Simulation summary

r2SCAN gives a cubic GaN crystal with 10^15.8 magnesium atoms per cubic centimeter, grown at 900 °C and anion share 1 in a hydrogen ambient of 10^0 bar and subsequently heat-treated at 800 °C (remark: hydrogen from H2 or its compound with the anion, whichever gives it the lower chemical potential) a position of the Fermi level at 300 K of 0.250 eV and an acceptor ionization energy EA of 0.127 eV.